Calculated properties

formula	case	method	remark	log10 of the uptake rate on Mo(110) over that on chlorinated cristobalite (250 °C)
bare Mo(110) versus α-cristobalite SiO2(101) with 4.9 Cl per nm²	initial uptake of MoCl5 with no inhibitor, precursor pressure of 10 Pa	transition-state theory on optB88-vdW//r2SCAN+rVV10 (no better than guessing on published processes)	r2SCAN+rVV10 missed its lab check on sticking probabilities; first steps on ideal surfaces, not a film's selectivity; this approach missed its lab check on selectivity; uptake on Mo(110) may be too high	14.2